Computed values

With rev-vdW-DF2, we obtain for solid Ti(C7H7)(C5H4Me) (C7H7 has SMILES C1=CC=C[CH-]C=C1) (hypothetical P21/c molecular crystal with 4 formula units in the primitive cell, packing taken from the Zr analog) a density ρ of 1.439 g cm⁻³, a lattice parameter (unique axis) of 7.907 Å and a lowest optic mode frequency at the Brillouin-zone centre of 20 cm-1.

With r2SCAN+rVV10, we obtain for monoclinic HfO2, space group P21/c, with Ba on 6.25% and Mo on 6.25% of cation sites (zero pressure, one Hf28Ba2Mo2O64 SQS) a density ρ of 9.430 g cm⁻³ and an effective frequency of the polar phonons of 293 cm-1.

Calculations on lutetium-doped HfO2 in the polar Pca2_1 phase, Lu on 18.8% of cation sites with compensating V_O on 4.69% of O sites (zero pressure, one Hf26Lu6O61 SQS) with r2SCAN+rVV10 (remark: the polar phase is strongly distorted; a more distorted form of the stress-free polar phase is lower) yield a density ρ of 10.281 g cm⁻³ and an effective frequency of the polar phonons of 270 cm-1.

Calculations on amorphous WN (a-WN) (spin-degenerate calculation) with RPBE on rescaled r2SCAN cells (remark: not checked against measurements; a learned potential made the glass) yield a density (ρ) of 13.61 g cm⁻³.

Calculations on monoclinic P21/c HfO2 with 12.5% cation-site Yb doping and 3.12% of O sites vacant for charge compensation (zero pressure, one Hf28Yb4O62 SQS) with r2SCAN+rVV10 yield a density ρ of 9.930 g cm⁻³ and an effective frequency of the polar phonons of 342 cm-1.

Calculations on tetragonal (P42/nmc) HfO2 with Ca on 3.12% of the cation sites and compensating vacancies on 1.56% of the O sites (clamped to the polar phase's (111) plane at -2% biaxial strain, in its own lowest orientation, one quasi-random Hf31CaO63 cell) with r2SCAN+rVV10 (remark: the tetragonal cell is distorted, and is tetragonal only on average) yield a density ρ of 10.091 g cm⁻³ and an effective frequency of the polar phonons of 228 cm-1.

With r2SCAN+rVV10, we obtain for monoclinic (P21/c) HfO2 (clamped to the polar phase's (001) plane at +3% biaxial strain, in its own lowest orientation) a density ρ of 10.034 g cm⁻³ and an effective frequency of the polar phonons of 338 cm-1.

With r2SCAN+rVV10, we obtain for tetragonal (P42/nmc) HfO2 with Y on 12.5% of the cation sites and compensating vacancies on 3.12% of the O sites (clamped to the polar phase's (001) plane at 0% biaxial strain, in its own lowest orientation, one quasi-random Hf28Y4O62 cell) (remark: the tetragonal cell is distorted, and is tetragonal only on average) a density ρ of 9.741 g cm⁻³ and an effective frequency of the polar phonons of 237 cm-1.